Simulation summary

formula	symmetry	case	method	remark	result
Cd3Be2Se4Te	R3m	-	PET-OMAD-S+D3(BJ) (machine-learned potential)	-	formation energy from the elements -0.4 eV atom⁻¹
MoNi$_{3}$Cu$_{4}$	P$\bar{4}$m2	-	PET-OMat-S (machine-learned potential)	-	G$_{Hill}$ 52.63 GPa; Hill Young's modulus E$_{H}$ 143.5 GPa; single-crystal elastic constant C11 220.8 GPa; single-crystal elastic constant C12 142.8 GPa; single-crystal elastic constant C13 161.8 GPa; single-crystal elastic constant C33 205.3 GPa
ordered ScLiTe$_{1.75}$Se$_{0.25}$	R3m	-	PET-OMAD-S (machine-learned potential)	-	single-crystal elastic constant C11 74.25 GPa; single-crystal elastic constant C12 19.98 GPa; single-crystal elastic constant C13 19.65 GPa; single-crystal elastic constant C33 68.39 GPa; single-crystal elastic constant C44 -6.00 GPa
Ca2CoNi3	C2/m	on the lattice of Ca2CoPt3	PBEsol+DMFT	-	largest long-lived d-shell local moment in the paramagnetic state 1.115 μB; instantaneous d-shell moment (maximum over sites) 1.627 μB; mass enhancement factor 2.585
NpPd$_{2}$Si$_{2}$	I4/mmm	-	DFT (r2SCAN)	not the ground state	V/N 17 A^3/atom
EuPt	Cmcm	-	PBEsol+SOC	doubtful: the average over energy may be far from the value at the Fermi level itself, and can even change the other way	density of electronic states g(E) within roughly 0.2 eV on either side of the Fermi level 3.345 states/eV per atom
Na$_{2}$K$_{2}$ZnBi$_{2}$	R$\bar{3}$m	-	PET-OMat-S (machine-learned potential)	without LO-TO splitting	highest phonon wavenumber at q = 0 (without LO–TO splitting) 246 cm^-1
UNCl	P4/nmm	+3% axial strain in the [001] direction	DFT (r2SCAN)	-	total magnetic moment per atom 0.7 μB/atom